DFT-r2SCAN gives monoclinic titania [C2, No. 5] an energy of formation of -3.18 eV/atom. As measured, TiO2 (phase not stated) has a formation enthalpy of -224.6 kcal/mol, or -3.247 eV/atom. DFT-r2SCAN predicts that orthorhombic Al2KSbO6 [Pna21, No. 33] has an energy of formation of -2.52 eV/atom. DFT-r2SCAN predicts that tetragonal Cr2ThSi2C [P4/mmm, No. 123] has an energy of formation of -0.45 eV/atom. DFT-r2SCAN predicts that trigonal RuTiBiO6 [P312, No. 149] has an energy of formation of -1.92 eV/atom. r2SCAN+U gives tetragonal CoLi2O2 [P42/nmc, No. 137] an energy of formation of -1.71 eV/atom. DFT-r2SCAN predicts that triclinic PmPb3NaO5 [P-1, No. 2] has an energy of formation of -1.90 eV/atom. DFT-r2SCAN predicts that monoclinic NiMgLaN3 [P21/m, No. 11] has an energy of formation of -0.71 eV/atom. r2SCAN+rVV10 gives triclinic AlInCuTe4 [P1, No. 1] an energy of formation of -0.33 eV/atom. r2SCAN+rVV10 predicts that rhombohedral TaGaCo2S6 [R-3m, No. 166] has an energy of formation of -0.78 eV/atom. r2SCAN+U predicts that tetragonal MnSr3O5 [P4/mmm, No. 123] has an energy of formation of -2.80 eV/atom. DFT-r2SCAN predicts that orthorhombic Ir3Mn2ScSi3 [Pnma, No. 62] has an energy of formation of -0.88 eV/atom. DFT-r2SCAN predicts that orthorhombic GaCu2Ge [Cmcm, No. 63] has an energy of formation of -0.03 eV/atom.